Formula	System	Theory	Remark	Result
an O vacancy with added F near the interface of amorphous HfO2 on amorphous InGaZn4O7	0.1 Å into the amorphous InGaZn4O7 from interface 2	DFT-HSE06	one site in one model; a lower structure may be missing; not checked against measurements	F binding energy with EF at the valence band edge of a-InGaZn4O7 (free-atom reference, positive = bound) 2.60 eV; E_bind of F (isolated-atom reference, positive = stable against loss of the atom), EF at mid-gap of amorphous InGaZn4O7 3.84 eV; fluorine binding energy (positive when bound, relative to the free atom) for EF at the bottom of the conduction band of amorphous InGaZn4O7 5.07 eV
Al in place of Ga with additional F near the interface of amorphous SiO2 atop amorphous InGaZnO4 in model 2	2.3 Å into the a-InGaZnO4 from interface 1	DFT-HSE06	one site in one model; the passivant doesn't stay bonded at the defect; not checked against measurements	energy gain on capture of a free F atom (positive if bound) without change of the charge state 0 1.51 eV; E_bind of F (isolated-atom reference, positive = stable against loss of the atom), EF at mid-gap of amorphous InGaZnO4 2.55 eV; fluorine binding energy (positive when bound, relative to the free atom) for EF at the bottom of the conduction band of amorphous InGaZnO4 3.86 eV
As dangling bond (backed by one Al, one Ga and one In) with added F near the interface of Al2O3 on As-terminated In0.5Ga0.5As(001)	interface 2: In0.5Ga0.5As(001)/Al2O3, lower In0.5Ga0.5As face, As termination, 0.8 Å into In0.5Ga0.5As	DFT-HSE06	one site in one model; the site was built around H, so may be tight; a lower structure may be missing; the passivant doesn't stay bonded at the defect; the defect moves or rebonds away from this site; not checked against measurements	energy gain on capture of a free F atom (positive if bound) without change of the charge state -1 4.44 eV; Eb vs. free F atom (EF = Ec of In0.5Ga0.5As, > 0 if bound) 4.60 eV
an O vacancy with added F near the interface of amorphous Al2O3 on amorphous In3GaZn2O8	1.3 Å into the amorphous In3GaZn2O8 from interface 1	DFT-r2SCAN	one site in one model; a nearby site is lower; a lower state of another sort isn't counted; a lower structure may be missing; not checked against measurements	F binding energy with EF at the valence band edge of a-In3GaZn2O8 (free-atom reference, positive = bound) 3.96 eV; E_bind of F (isolated-atom reference, positive = stable against loss of the atom), EF at mid-gap of amorphous In3GaZn2O8 4.55 eV; fluorine binding energy (positive when bound, relative to the free atom) for EF at the bottom of the conduction band of amorphous In3GaZn2O8 5.14 eV
Si dangling bond (backed by two O and one Si) with added F near the interface of SiO2 on Si(110)	1.4 Å into the a-SiO2 from interface 1	DFT-HSE06	one site in one model; the site was built around H, so may be tight; a lower structure may be missing; not checked against measurements	energy gain on capture of a free F atom (positive if bound) without change of the charge state 0 6.53 eV; binding energy relative to an isolated F atom with the Fermi level at the Si valence band maximum (positive = bound) 5.91 eV; binding energy relative to an isolated F atom with the Fermi level at Si midgap (positive = bound) 6.48 eV; binding energy relative to an isolated F atom with the Fermi level at the Si conduction band minimum (positive = bound) 6.53 eV
near-interfacial C DB (three back bonds to Si) with added F in a stack of Al2O3 on (0001)-face 4H-SiC	1.0 Å into the 4H-SiC from its (000-1) carbon-face interface with Al2O3 (interface 2)	DFT-HSE06	one site in one model; the site was built around H, so may be tight; a lower structure may be missing; not checked against measurements	energy gain on capture of a free F atom (positive if bound) without change of the charge state 0 4.05 eV; Eb(F) (free-atom reference, EF = EV of 4H-SiC, positive if bound) 4.05 eV; binding energy relative to an isolated F atom with the Fermi level at midgap of 4H-SiC (positive = bound) 5.05 eV; F binding energy relative to the gas-phase atom (positive when bound, electron chemical potential at the 4H-SiC CBM) 6.61 eV
an O vacancy with added F near the interface of amorphous Al2O3 on amorphous InGaZnO4	1.4 Å into the amorphous Al2O3 from interface 2	HISS	one site in one model; a nearby site is lower; a lower state of another sort isn't counted; a lower structure may be missing; not checked against measurements	F binding energy with EF at the valence band edge of a-InGaZnO4 (free-atom reference, positive = bound) 2.60 eV; E_bind of F (isolated-atom reference, positive = stable against loss of the atom), EF at mid-gap of amorphous InGaZnO4 4.38 eV; fluorine binding energy (positive when bound, relative to the free atom) for EF at the bottom of the conduction band of amorphous InGaZnO4 6.15 eV
Ge dangling bond (backed by two Si and one Ge) with added F near the interface of SiO2 on relaxed Si0.25Ge0.75(001)	at a depth of 1.4 Å in the Si0.25Ge0.75 from interface 1	HISS	one site in one model; the site was built around H, so may be tight; a lower structure may be missing; not checked against measurements	energy gain on capture of a free F atom (positive if bound) without change of the charge state 0 4.66 eV; Eb vs. free F atom (EF = EV of Si0.25Ge0.75, positive when bound) 4.61 eV; energy cost of removing the bound F as a free atom with EF at mid-gap of Si0.25Ge0.75 4.66 eV; Eb vs. free F atom (EF = Ec of Si0.25Ge0.75, > 0 if bound) 4.33 eV